DFT results

Q: What does DFT-r2SCAN give for Ti2Pr2O5S2 in No. 139?
A: The mean Bader basin volume (Pr) is 16.6 Å³, the mean Bader basin volume (Ti) is 7.5 Å³, the mean Bader basin volume (O) is 14.9 Å³ and the mean Bader basin volume (S) is 24.5 Å³.

Q: What does DFT-r2SCAN give for yttrium diselenide in No. 14?
A: The mean Bader basin volume (Y) is 15.0 Å³ and the mean Bader basin volume (Se) is 27.4 Å³.

Task: estimate the r2SCAN+rVV10 result for Ba3CaTe4 in P2/c.
Answer: electron mass (at 2° from [101]) 0.38 m_e, electron mass (along b) 0.39 m_e and electron mass (at 2° from [10−1]) 0.41 m_e

Q: What does DFT-r2SCAN give for PdRuTi2 in No. 123?
A: The permittivity at 633 nm (ε1) is 11 and the permittivity at 633 nm (ε2) is 17.

Task: estimate the DFT-r2SCAN result for Sc2Se in No. 194.
Answer: reflectance (450 nm) 28 %, reflectance (550 nm) 34 %, reflectance (633 nm) 40 % and reflectance (650 nm) 40 %

Task: estimate the r2SCAN+rVV10 result for C12H17NOZn in No. 2.
Answer: mean Bader charge (N) -1.28 e, mean Bader charge (H) 0.01 e, mean Bader charge (Zn) 1.07 e, mean Bader charge (C) 0.10 e and mean Bader charge (O) -1.25 e

Task: estimate the r2SCAN+U result for beta-ferrous molybdate.
Answer: distance to the next valence band of its spin 0.04 eV

Task: estimate the DFT-r2SCAN result for Ru2MgBa3O9 in No. 164.
Answer: electron density of states mass 5.3 m_e, effective density of conduction states at 300 K 3.1e+20 per cm³, distance to the next conduction band of its spin 0.17 eV, hole mass 3.0 m_e, hole density of states mass 10 m_e and effective density of valence states at 300 K 8.5e+20 per cm³